Simulation summary

[r²SCAN+rVV10 with HSE06 band edges] 2H-MoTe2 (P63/mmc), interstitial Cu, with the pure elements as reservoirs (remark: a lower state may be missing; not checked against measurements): formation energy with Fermi level in mid gap = 0.94 eV, most stable charge with Fermi level in mid gap = 1 e
[HSE06] tetragonal GeSi3 (P-4m2, No. 115), interstitial Zn atom, ordered alloy, elemental reference states for all atomic chemical potentials (remark: a lower state may be missing; not checked against measurements): formation energy with Fermi level in mid gap = 2.46 eV, most stable charge with Fermi level in mid gap = 1 e, formation energy with Fermi level at valence band top (charge +2) = 1.77 eV, formation energy with Fermi level at valence band top (charge +1) = 2.00 eV, formation energy with Fermi level at valence band top (charge 0) = 2.51 eV